Simulation summary

Within B2GP-PLYP-D3(BJ)//ωB97X-D3(BJ), gaseous InMe3(NH3) (name: amminetrimethylindium) (remark: not checked against measurements) is found to have a vertical ionisation energy (VIE) of 8.35 eV and an adiabatic ionisation energy of 7.37 eV.

the aqueous cleavage of the Mo-O bond of MoO2(OH)-OMoO2OH (a cluster model of MoO3) by HCl (3 further explicit waters, etchant at 1 mol/L, its parts already together, an alternative to the lowest path found, direct path with no adduct) was studied in ωB97M-V/SMD//B3LYP-D4 (remark: this method missed its lab check; the metal has fewer neighbors than in many solids, so may react far more easily than its film; the metal may hold too few waters; ωB97M-V's barriers on metals are below measured ones; forms with a further bridge, which can be much lower, were left out), where its free energy of activation ΔG$_{act}$ (25 °C, max. rise from reactants or any prior minimum) equals 104.1 kJ/mol.

one Au atom on free-standing monolayer 1H-MoS2 with one S vacancy in the upper face was studied in rev-vdW-DF2 on r²SCAN+rVV10 geometries (remark: not checked against measurements), where its penetration barrier from above, relative to the landing site equals 5.91 eV and its penetration barrier from below, relative to the landing site equals 3.91 eV.

Within LAK on r²SCAN geometries, an O atom (bonded to 3 In; 3.43 Å from the defect) at an O vacancy holding two H (charge +2; as one H on metal and a hydroxyl; the missing O was bonded to 1 In, 1 Ga and 1 Zn; nearest metals Zn at 1.9 Å, Ga at 2.0 Å, In at 2.5 Å, Ga at 2.7 Å and Ga at 3.1 Å) in amorphous InGaZnO$_{4}$ (a-InGaZnO$_{4}$) (remark: such values missed their lab check; a learned potential made the glass) is found to have a C_Q(¹⁷O) of 4.39 MHz.

Within DFT-r2SCAN, an O atom (bonded to 4 In; 3.59 Å from the defect) at an O vacancy holding one H (charge +1; as H on metal; the missing O was bonded to 4 In; nearest metals In at 2.0 Å, In at 2.3 Å, In at 2.6 Å, In at 2.7 Å and Ga at 3.4 Å) in a-InGaZnO (In:Ga:Zn = 10:1:1) (remark: such values missed their lab check; a learned potential made the glass) is found to have a C_Q(¹⁷O) of 2.33 MHz and an EFG asymmetry parameter η of 0.71.

scission of surface-bound AlH$_{2}$(CH$_{3}$) into surface-bound AlH$_{2}$ and CH$_{3}$ on the Al/Sc termination of Al$_{3}$Sc(111) was studied in harmonic transition-state theory on r²SCAN+rVV10//rev-vdW-DF2 (remark: the same calculation in rev-vdW-DF2 missed its lab check on barriers), where its log10 k$_{fwd}$ (s⁻¹) at 200 °C equals 2.5, its log10 k$_{fwd}$ (s⁻¹) at 300 °C equals 4.2, its log10 k$_{fwd}$ (s⁻¹) at 400 °C equals 5.4, its log10 of the reverse reaction rate per site in s⁻¹ at unit coverages and 300 °C equals 7.1 and its log10 γ at 300 °C, γ = reaction probability per gas-surface collision equals 0.0.

adsorbed CH$_{3}$CCHCCH$_{3}$ on Co/Si-terminated CoSi(100) was studied in optB88-vdW//rev-vdW-DF2 (remark: the same calculation in rev-vdW-DF2 missed its lab check), where its formation energy w.r.t. CH$_{4}$(g) + H$_{2}$(g) equals 4.44 eV.

Within r²SCAN on HSE06 geometries, the ($\mathrm{N_{i}}$–$\mathrm{H_{i}}$) defect complex in wurtzite AlN (P6$_{3}$mc) (charge +1, spin 1/2, about C1 symmetry, nucleus: N with 1 H at 1.03 Å, 1 N at 1.34 Å and 2 Al at 1.90 to 1.93 Å, part of the defect, 1.34 Å from the atom with the most spin) (remark: in a test radical the isotropic part was over 25% off the all-electron value) is found to have an isotropic hyperfine parameter A$_{iso}$ of ¹⁴N of 8.33 MHz and a dipolar hyperfine coupling T of ¹⁴N (A∥ = A$_{iso}$ + 2T) of 11.5 MHz.

hydrolytic cleavage of the gallium–nitrogen bond of the GaN model compound Ga(OH)$_{2}$(H$_{2}$O)-NHGa(OH)$_{2}$(H$_{2}$O) by H2O in an aqueous medium (model with 3 extra explicit waters, bond hydrolysis in pure water) was studied in ωB97M-V/SMD//B3LYP-D4 (remark: this method missed its lab check; the change with temperature is unreliable; the metal has fewer neighbors than in many solids, so may react far more easily than its film; the metal may hold too few waters; ωB97M-V's barriers on metals are below measured ones; forms with a further bridge, which can be much lower, were left out), where its free energy of activation ΔG$_{act}$ (80 °C, max. rise from reactants or any prior minimum) equals 63.2 kJ/mol, its lg(k/s⁻¹) per bond from Eyring theory in pure H2O at 80 °C equals 3.5, its free energy of activation ΔG$_{act}$ (160 °C, max. rise from reactants or any prior minimum) equals 77.7 kJ/mol and its lg(k/s⁻¹) per bond from Eyring theory in pure H2O at 160 °C equals 3.6.

Pyridine adsorbed on non-crystalline Al$_{2}$O$_{3}$ with 7.2 surface OH groups per square nanometer (supercell area 1.11 nm², p$_{gas}$ = 10 Pa) was studied in transition-state theory on optB88-vdW//r²SCAN+rVV10 (remark: not checked against measurements; includes a surface proton's move; one patch of a glass that a learned potential made; the slab has a lower form), where its log10 of the equilibrium fractional coverage by the intact molecule at 250 °C, ignoring reactions equals -0.2.

Within r²SCAN+rVV10, a free-standing (101) film of 6 cation layers cut from rutile (P42/mnm) TiO2 (2×1 cell, with 3 H2O taken up on each face per 50 Å² cell) (remark: not checked against measurements; sensitive to the arrangement of H) is found to have a mean M–(μ_2-O) bond distance on the face with the lower vacuum energy level of 1.83 Å, an average Bader charge Q$_{B}$ of oxygen with 2 neighbouring cations at the face where the vacuum level is lower of -1.10 e, a mean M–(μ_3-O) bond distance on the face with the lower vacuum energy level of 1.98 Å, an average Bader charge Q$_{B}$ of oxygen with 3 neighbouring cations at the face where the vacuum level is lower of -1.19 e, an average bond length d of OH with 1 cation neighbor on the lower-vacuum-level side of 1.92 Å and an average Bader charge q(OH) at sites with 1 nearest-neighbour cation on the face of lower vacuum level of -0.61 e.

Within rev-vdW-DF2//r²SCAN+rVV10, the ligand transfer O* + Hhfac → O-H* + hfac*, which hands hfac to a top Ni atom (originally bonded to 5 O) on adsorbate-free NiO(100) (in-plane supercell area: 1.38 nm2) (remark: not checked against measurements) is found to have an adsorption energy E$_{ads}$ prior to reaction, with negative values for exothermic adsorption of -0.84 eV and a reaction energy ΔE$_{r}$ from the isolated reactants to the product of -1.31 eV.